crystal & symmetry & method & result \\
\hline
ScZr3N & P21/c & r2SCAN & resistivity–mean free path product along the worst axis 37.1 ×10⁻¹⁶ Ω m²; degree of spin polarization of the current -14 % \\
hexagonal La$_2$Zn$_6$Si$_3$ (lanthanum zinc silicide) & P-62m & r2SCAN & resistivity–mean free path product along the worst axis 127 ×10⁻¹⁶ Ω m² \\
hexagonal Ti$_6$CrGa$_2$ intermetallic & P-62m & r2SCAN & resistivity–mean free path product along the worst axis 56.9 ×10⁻¹⁶ Ω m² \\
monoclinic Zn$_2$Al$_3$ intermetallic & C2/m & r2SCAN & resistivity–mean free path product along the worst axis 8.51 ×10⁻¹⁶ Ω m² \\
rhombohedral CaAu$_4$ZnGa$_2$ intermetallic & R-3m & r2SCAN & resistivity–mean free path product along the worst axis 26.8 ×10⁻¹⁶ Ω m² \\
SrYSe2 & R-3m & r2SCAN+rVV10 & resistivity–mean free path product along the worst axis 25.5 ×10⁻¹⁶ Ω m² \\
Sc2Ni6Al & P-3m1 & r2SCAN & resistivity–mean free path product along the worst axis 18.4 ×10⁻¹⁶ Ω m² \\
monoclinic Sr$_3$RhSn$_3$ intermetallic & C2/m & r2SCAN & resistivity–mean free path product along the worst axis 99.6 ×10⁻¹⁶ Ω m² \\
orthorhombic SnBi$_3$ intermetallic & Pmm2 & r2SCAN+rVV10 & resistivity–mean free path product along the worst axis 24.3 ×10⁻¹⁶ Ω m² \\
tetragonal CsRhIrSb$_2$ (cesium rhodium iridium antimonide) & I-4m2 & r2SCAN+rVV10 & resistivity–mean free path product along the worst axis 107 ×10⁻¹⁶ Ω m² \\
YNiP & P63/mmc & r2SCAN & resistivity–mean free path product along the worst axis 23.1 ×10⁻¹⁶ Ω m² \\
tetragonal LaMgPdSi$_2$ (lanthanum magnesium palladium silicide) & I-4m2 & r2SCAN & resistivity–mean free path product along the worst axis 23.6 ×10⁻¹⁶ Ω m² \\
tetragonal CaScAgAu intermetallic & P4mm & r2SCAN & resistivity–mean free path product along the worst axis 13.3 ×10⁻¹⁶ Ω m² \\
Ag7InF12 & R-3 & r2SCAN & resistivity–mean free path product along the worst axis 111 ×10⁻¹⁶ Ω m²; degree of spin polarization of the current -100 % \\
orthorhombic Pt$_2$Sb (platinum antimonide) & Cmc2$_1$ & r2SCAN & resistivity–mean free path product along the worst axis 19.0 ×10⁻¹⁶ Ω m² \\
Ti6NbIr5 & Immm & r2SCAN & resistivity–mean free path product along the worst axis 23.2 ×10⁻¹⁶ Ω m² \\